H-transfer step from adsorbed BHF to the Ir(100) surface, BHF* → BF* + H* | rev-vdW-DF2 (remark: the saddle is mainly another motion than the bond's breaking) | B-H bond length in the transition state (breaking bond): 1.23 Å | magnitude of the TS imaginary frequency with the slab atoms held fixed: 32 1/cm | net Bader charge of the adsorbate at the transition state: 0.06 e | E_ZPE(TS) − E_ZPE(IS): -0.01 eV